First-principles data

TiAlN2 (I4_1/amd), interstitial O (O(i)) diffusion, at rest O takes a site of N and pushes that atom out, at the highest saddle for diffusion in three dimensions, O next to 1 N and 1 Al, host N displaced off the lattice sites
functional: r2SCAN
minimum O-N distance: 1.40 Å
minimum O-Al distance: 1.79 Å
distance from O to the nearest ideal N lattice site (vacant): 0.78 Å
oxygen hopping distance: 0.98 Å